Simulation summary

a Ga dangling bond (backed by three N) near the interface of Al2SiO5 on GaN(0001), 0.9 Å into the GaN from interface 1, the Ga face, (0001), of GaN against Al2SiO5, total charge 0, reaction: among the atoms of Ga• + H2, a step that breaks H-H and forms Ga-H / r²SCAN+rVV10 (remark: one path at one site in one model; the end was held apart, and is no minimum; not checked against measurements) / formation energy of the final state from the neutral dangling bond and gas-phase H2 1.34 eV